Simulation summary

| crystal | space group | method | electronic density of states near the Fermi level (within about 0.2 eV) [states/eV per atom] | Fermi-surface average of vF [10⁵ m/s] |
|---|---|---|---|---|
| intermetallic PtCu | No. 129 | DFT (LDA) | 0.825 | 4.167 |